DFT results

compound; symmetry; system; method; remark; result
B4Al3NAs6; #160; -; r2SCAN; -; "density 4.233 g/cm³; mean distance to the nearest neighbour 2.076 Å; lattice constant a 3.579 Å; lattice constant c 62.35 Å; mean distance from the B site to its first shell of neighbours 2.083 Å"
TiTaO4; #119; -0.8% isotropic strain within the (001) plane; r2SCAN; -; strain normal to the (001) plane 1.136 %
vacancy-ordered double perovskite Cs2TeBr6; -; +0.75% [001] uniaxial strain; HSE06; -; mean electron mass 0.48 electron masses
ZrSnS4; #12; -; rev-vdW-DF2; -; "density of states within about 0.2 eV of the Fermi level 0.111 states/eV per atom; shear modulus (Hill average) 19.92 GPa; Young's modulus (Hill average) 49.98 GPa; Poisson's ratio (Hill average) 0.254"
Pb2ScBiO6; R-3; -0.75% uniaxial strain along [0001]; PBEsol; -; "energy relative to the unstrained cell 0.366 meV/atom; uniaxial stress, positive in tension -0.901 GPa"
CoNiAl2; #139; -; PBEsol; -; energy of formation -0.6 eV per atom
Cs2AuBi; #63; +3% isotropic strain within the (001) plane; PET-OMat-S (machine-learned potential); -; "energy relative to the unstrained cell 4.935 meV/atom; mean in-plane stress, positive in tension 0.519 GPa"
delafossite AgScO2; #166; -; r²SCAN+D3(BJ); -; hole mass (harmonic mean over directions) 0.707 m_e
C6H9BrN2Se2; C2/c; -; TASK; -; theoretical band gap 2.9 eV
TiMo2S3Se3; #8; -; rev-vdW-DF2; doubtful: it includes the strain energy of another functional's geometry; energy of formation -0.9 eV per atom
InScPt2Ga2; #164; at a pressure of 7.5 GPa; PBEsol; -; volume 16 Å³ per atom
SiSn; #156; -; PET-OMat-S (machine-learned potential); -; "elastic constant C44 31.33 GPa; Poisson's ratio (Hill average) 0.225; Vickers hardness (empirical estimate) 5.301 GPa; longitudinal speed of sound in a polycrystal 4.761 km/s; transverse speed of sound in a polycrystal 2.836 km/s; elastic Debye temperature 308.1 K"
CoRh3P4S4; #146; -; LC-ωPBE; -; theoretical band gap 6.7 eV
Cr3Co7; C2/m; -; HSE06; doubtful: it includes the strain energy of another functional's geometry; energy of formation 1.0 eV per atom
bcc Ag; -; at a pressure of 5 GPa; PBEsol; -; "density of states within about 0.2 eV of the Fermi level 0.271 states/eV per atom; mean Fermi velocity 13.95 10⁵ m/s"
HfZrTiPtS8; #10; -; r²SCAN+rVV10; -; mean electron mass 0.62 electron masses
Li2ReBr6; P-31m; -; r²SCAN+rVV10; "not the ground state; doubtful"; hole mass (harmonic mean over directions) 1.442 m_e
MgIn2Se4; P-42m; -; PBEsol; -; energy of formation -0.7 eV per atom
CaCO3; #59; with the lattice vectors of SrCO3; HSE06; -; "mean distance to the nearest neighbour 1.515 Å; mean distance from the Ca site to its 16 nearest neighbours 2.931 Å"
Bi2AlS4Cl; #12; at a pressure of 1.5 GPa; mBEEF; -; mean electron mass 0.43 electron masses
VRu2MoN4; #156; -; MACE-MPA-0 (machine-learned potential); -; bulk modulus 289 GPa
Ga6N3P2As; Pmm2; -; HSE06; doubtful; theoretical band gap 0.4 eV
C9F5N; #2; -; rVV10; -; volume 13 Å³ per atom
Fe2Mn; C2/m; +3% uniaxial strain along [010], other dimensions held; PBEsol; -; "mean distance to the nearest neighbour 2.438 Å; shortest distance from Mn to its first shell of neighbours 2.439 Å; longest distance from Mn to its first shell of neighbours 2.495 Å"